DFT results

MgO (Fm-3m), C on O's site, charge +1, spin 3/2, about Oh symmetry, nucleus: Mg with 5 O at 1.98 to 2.10 Å and 1 C at 2.25 Å, 2.25 Å from the atom with the most spin, mean of 6 alike / PBEsol on HSE06 geometries / quadrupole coupling eQVzz/h of ²⁵Mg -0.41 MHz / net spin on the atom (in its Voronoi cell) 0.045 electrons
rutile SnO2 (P42/mnm), Mg on Sn's site, charge -1, spin 1/2, about Cs symmetry, nucleus: Mg with 6 O at 2.02 to 2.20 Å, part of the defect, 2.2 Å from the atom with the most spin / DD-PBE0 on HSE06 geometries / quadrupole coupling eQVzz/h of ²⁵Mg 4.90 MHz / net spin on the atom (in its Voronoi cell) -0.004 electrons
β-Ga2O3 (C2/m), Mg on Ga's site, charge +1, spin 1, on the Ga site with 6 O at a mean 2.00 Å, about C1 symmetry, nucleus: Mg with 6 O at 1.99 to 2.15 Å, part of the defect, 2.15 Å from the atom with the most spin / DD-PBE0 on HSE06 geometries / quadrupole coupling eQVzz/h of ²⁵Mg 5.78 MHz / net spin on the atom (in its Voronoi cell) -0.006 electrons
alpha-Al₂O₃ (R-3c), Mg-H pair (Mg_Al–Hᵢ), charge +1, spin 1/2, about C1 symmetry, nucleus: Mg with 6 O at 1.89 to 2.22 Å, part of the defect, 3.34 Å from the atom with the most spin / PBEsol on HSE06 geometries (remark: this charge is never the stable one) / quadrupole coupling eQVzz/h of ²⁵Mg 13.5 MHz / net spin on the atom (in its Voronoi cell) 0.000 electrons
4H-SiC (P6₃mc), Mg-vacancy pair (MgSi–VSi), 4H polytype, charge +1, spin 3/2, on the quasi-cubic site of Si and the quasi-cubic site of Si, about C1 symmetry, nucleus: Mg with 4 C at 2.10 to 2.49 Å, part of the defect, 3.6 Å from the atom with the most spin / r²SCAN on HSE06 geometries (remark: a state with opposed spins is lower; the ground state is unsure) / quadrupole coupling eQVzz/h of ²⁵Mg -14.8 MHz / net spin on the atom (in its Voronoi cell) 0.048 electrons
bixbyite In₂O₃ (Ia-3), Mg-vacancy pair (MgIn–VIn), charge -1, spin 1/2, on the In site with 6 O at a mean 2.18 Å and the In site with 6 O at a mean 2.19 Å, about C1 symmetry, nucleus: Mg with 5 O at 2.05 to 2.15 Å, part of the defect, 2.52 Å from the atom with the most spin / r²SCAN on HSE06 geometries / quadrupole coupling eQVzz/h of ²⁵Mg 7.61 MHz / net spin on the atom (in its Voronoi cell) 0.000 electrons
monoclinic InGaZnO₄ (P2/m), Mg-F pair (Mg_Zn–Fᵢ), Ga and Zn ordered in rows, charge 0, spin 1/2, about C1 symmetry, nucleus: Mg with 1 F at 1.88 Å and 5 O at 1.96 to 2.18 Å, part of the defect, 2.18 Å from the atom with the most spin / DFT-HSE06 (remark: a lower, rearranged state exists) / quadrupole coupling eQVzz/h of ²⁵Mg -10.9 MHz / field-gradient asymmetry η 0.72 / net spin on the atom (in its Voronoi cell) 0.002 electrons
C (Fd-3m), Mg on C's site, charge -1, spin 1/2, about C3v symmetry, nucleus: Mg with 12 C at 1.83 to 2.57 Å, part of the defect, 1.88 Å from the atom with the most spin / r²SCAN on HSE06 geometries / quadrupole coupling eQVzz/h of ²⁵Mg 28.9 MHz / net spin on the atom (in its Voronoi cell) 0.060 electrons
alpha-quartz SiO2 (P3221), C on Si's site next to Mg on Si's site, charge -1, spin 1/2, about C1 symmetry, nucleus: Mg with 4 O at 1.87 to 2.00 Å, part of the defect, 3.67 Å from the atom with the most spin / DD-PBE0 on HSE06 geometries / quadrupole coupling eQVzz/h of ²⁵Mg 12.7 MHz / net spin on the atom (in its Voronoi cell) 0.000 electrons
rutile TiO2 (P42/mnm), Mg on Ti's site, charge -1, spin 1/2, about Cs symmetry, nucleus: Mg with 6 O at 2.03 to 2.08 Å, part of the defect, 2.08 Å from the atom with the most spin / PBEsol on HSE06 geometries (remark: this charge is never the stable one) / quadrupole coupling eQVzz/h of ²⁵Mg 2.14 MHz / net spin on the atom (in its Voronoi cell) -0.002 electrons
wurtzite ZnO, Mg-vacancy pair (MgZn–VZn), charge -1, spin 1/2, about Cs symmetry, nucleus: Mg with 4 O at 1.88 to 1.98 Å, part of the defect, 3.36 Å from the atom with the most spin / r²SCAN on HSE06 geometries / quadrupole coupling eQVzz/h of ²⁵Mg -6.71 MHz / net spin on the atom (in its Voronoi cell) 0.000 electrons
monoclinic HfO₂ (P2₁/c), Mg-vacancy pair (MgHf–VO), charge +1, spin 1/2, on the O site with 3 Hf at a mean 2.08 Å, about C1 symmetry, nucleus: Mg with 6 O at 2.07 to 2.18 Å, part of the defect, 2.18 Å from the atom with the most spin / PBEsol on HSE06 geometries (remark: this charge is never the stable one) / quadrupole coupling eQVzz/h of ²⁵Mg -7.26 MHz / net spin on the atom (in its Voronoi cell) -0.003 electrons
wurtzite GaN, Mg-vacancy pair (MgGa–VN), charge +1, spin 1/2, about Cs symmetry, nucleus: Mg with 3 N at 1.99 to 2.01 Å, part of the defect, 3.44 Å from the atom with the most spin / DD-PBE0 on HSE06 geometries (remark: this charge is never the stable one) / quadrupole coupling eQVzz/h of ²⁵Mg 26.2 MHz / net spin on the atom (in its Voronoi cell) 0.118 electrons